First-principles data

According to r2SCAN+rVV10, the (001) ordered Hf₂In₂.₅Al₀.₅ surface (C2/m) has a surface energy γ of 1.03 J/m2.
At the r2SCAN+rVV10 level, SrGa₃Ge (I4mm) shows a net spin moment of 0.00 μB/atom.
At the DFT-r2SCAN level, the (025) Hf₄ZrN₆ surface (Cmcm) shows a surface energy γ of 1.88 J/m2.
At the DFT-r2SCAN level, the (0001) Co₃GaPb₂ surface (P6/mmm) shows a surface energy γ of 0.49 J/m2.
According to DFT-r2SCAN, Ti4O (R-3) has an average volume per atom of 14.3 A^3/atom.
According to r2SCAN+rVV10, against HSE06's band edges, interstitial H in Bi4Te3Se3 (R3m) has a H⁺ interstitial formation energy at the valence band edge of 0.83 eV.
According to DFT-r2SCAN, Zr₆AuBi₂ (P6̄2m) has a formation energy from the elements of -0.46 eV/atom.
At the r2SCAN+U level, Mn₂O(BO₃) (P2₁/c) (element: O, face: (0 1 0)) shows an E_f(V_O) at the surface of 1.98 eV.
At the r2SCAN+U level, CaMn₃(P₂O₇)₂ (P2₁/c) (remark: the magnetic order is undecided) shows a net spin moment of 0.23 μB/atom.
According to r2SCAN+U, Mg₁₄CdFeSi₈O₃₂ (P1̄) has a B0 of 131 GPa.
According to r2SCAN+rVV10, the (100) BiSc₃Te₂ surface (Cmcm) has a surface energy γ of 0.92 J/m2.
According to DFT-r2SCAN, the (110) D03 TaW₃ surface has a meta-GGA (r2SCAN) adsorption energy for *O of -2.151 eV.